Simulation summary

GGA-PBEsol run on Pd6AlSb (Cmmm) (remark: doubtful: it relaxed to a cell whose proportions differ from the given one's by over 8%) finished: enthalpy of formation = -0.54 eV per atom
r²SCAN run on Mn-Au compound MnAu₅ (Pmmn) (remark: doubtful: it includes the strain energy of another functional's geometry) finished: enthalpy of formation = -0.14 eV per atom